DFT results

* CoSbAsO₆ (P3̄1c), at a temperature of 300 K: r²SCAN+U phonon frequency below which 50% of the heat is carried for a grain size of 100 nm 107 1/cm, phonon frequency below which 90% of the heat is carried for a grain size of 100 nm 285 1/cm
* double perovskite Ca₂NaIO₆, at a temperature of 600 K: r²SCAN phonon frequency below which 50% of the heat is carried for a grain size of 100 nm 67 1/cm, phonon frequency below which 90% of the heat is carried for a grain size of 100 nm 267 1/cm
* BaCaF2 (R-3m), at 300 K: r²SCAN phonon frequency below which 50% of the heat is carried for a grain size of 100 nm 57 1/cm, phonon frequency below which 90% of the heat is carried for a grain size of 100 nm 113 1/cm
* Pr2ZrS5 (Pnma), at 600 K: r²SCAN phonon frequency below which 50% of the heat is carried for a grain size of 100 nm 54 1/cm, phonon frequency below which 90% of the heat is carried for a grain size of 100 nm 144 1/cm
* V₂Mg₂CuO₈ (P2₁/c), at a temperature of 300 K: r²SCAN phonon frequency below which 50% of the heat is carried for a grain size of 100 nm 87 1/cm, phonon frequency below which 90% of the heat is carried for a grain size of 100 nm 267 1/cm
* sulvanite-type copper tantalum telluride, at a temperature of 600 K: r²SCAN+rVV10 phonon frequency below which 50% of the heat is carried for a grain size of 100 nm 38 1/cm, phonon frequency below which 90% of the heat is carried for a grain size of 100 nm 77 1/cm
* K2PdCl4 (P4/mmm), at 300 K: r²SCAN+rVV10 phonon frequency below which 50% of the heat is carried for a grain size of 100 nm 41 1/cm, phonon frequency below which 90% of the heat is carried for a grain size of 100 nm 122 1/cm
* YbNdS₃ (Cmcm), at a temperature of 600 K: r²SCAN phonon frequency below which 50% of the heat is carried for a grain size of 100 nm 60 1/cm, phonon frequency below which 90% of the heat is carried for a grain size of 100 nm 142 1/cm
* AlGaMgTe₂Se₂ (P1), at a temperature of 300 K: r²SCAN+rVV10 phonon frequency below which 50% of the heat is carried for a grain size of 100 nm 44 1/cm, phonon frequency below which 90% of the heat is carried for a grain size of 100 nm 89 1/cm
* CaSc2O4 (Fd-3m), at 300 K: r²SCAN phonon frequency below which 50% of the heat is carried for a grain size of 100 nm 106 1/cm, phonon frequency below which 90% of the heat is carried for a grain size of 100 nm 301 1/cm
* LaInAs₂O₈ (I4̄), at a temperature of 600 K: r²SCAN phonon frequency below which 50% of the heat is carried for a grain size of 100 nm 85 1/cm, phonon frequency below which 90% of the heat is carried for a grain size of 100 nm 434 1/cm
* Cr₄MnAgS₈ (F4̄3m), at a temperature of 300 K: r²SCAN phonon frequency below which 50% of the heat is carried for a grain size of 100 nm 62 1/cm, phonon frequency below which 90% of the heat is carried for a grain size of 100 nm 188 1/cm
* InSiSe3 (P-31m), at 300 K: r²SCAN+rVV10 phonon frequency below which 50% of the heat is carried for a grain size of 100 nm 42 1/cm, phonon frequency below which 90% of the heat is carried for a grain size of 100 nm 94 1/cm
* Bi₂Ca₆AsP (P2₁/c), at a temperature of 300 K: r²SCAN+rVV10 phonon frequency below which 50% of the heat is carried for a grain size of 100 nm 57 1/cm, phonon frequency below which 90% of the heat is carried for a grain size of 100 nm 210 1/cm
* InCrO3 (Pnma), at 600 K: r²SCAN+U phonon frequency below which 50% of the heat is carried for a grain size of 100 nm 84 1/cm, phonon frequency below which 90% of the heat is carried for a grain size of 100 nm 419 1/cm
* zinc hexafluorogermanate (ZnGeF₆) (R3̄), at a temperature of 600 K: r²SCAN phonon frequency below which 50% of the heat is carried for a grain size of 100 nm 68 1/cm, phonon frequency below which 90% of the heat is carried for a grain size of 100 nm 215 1/cm
* Ti₂Al₂BaO₈ (P3̄), at a temperature of 600 K: r²SCAN phonon frequency below which 50% of the heat is carried for a grain size of 100 nm 90 1/cm, phonon frequency below which 90% of the heat is carried for a grain size of 100 nm 429 1/cm
* rhombohedral perovskite praseodymium aluminate, at a temperature of 300 K: r²SCAN phonon frequency below which 50% of the heat is carried for a grain size of 100 nm 233 1/cm, phonon frequency below which 90% of the heat is carried for a grain size of 100 nm 498 1/cm
* perovskite barium stannate, at a temperature of 300 K: r²SCAN phonon frequency below which 50% of the heat is carried for a grain size of 100 nm 140 1/cm, phonon frequency below which 90% of the heat is carried for a grain size of 100 nm 294 1/cm
* MgCs₂H₄ (I4/mmm), at a temperature of 300 K: r²SCAN phonon frequency below which 50% of the heat is carried for a grain size of 100 nm 47 1/cm, phonon frequency below which 90% of the heat is carried for a grain size of 100 nm 193 1/cm
* Ga₃O₇P (R3m), at a temperature of 300 K: r²SCAN phonon frequency below which 50% of the heat is carried for a grain size of 100 nm 87 1/cm, phonon frequency below which 90% of the heat is carried for a grain size of 100 nm 230 1/cm
* Cu6GeMoS8 (P63mc), at 600 K: r²SCAN phonon frequency below which 50% of the heat is carried for a grain size of 100 nm 43 1/cm, phonon frequency below which 90% of the heat is carried for a grain size of 100 nm 64 1/cm
* gamma-lithium beryllium silicate, at a temperature of 600 K: r²SCAN phonon frequency below which 50% of the heat is carried for a grain size of 100 nm 113 1/cm, phonon frequency below which 90% of the heat is carried for a grain size of 100 nm 343 1/cm
* Ba2GeO4 (Pnma), at 600 K: r²SCAN phonon frequency below which 50% of the heat is carried for a grain size of 100 nm 42 1/cm, phonon frequency below which 90% of the heat is carried for a grain size of 100 nm 215 1/cm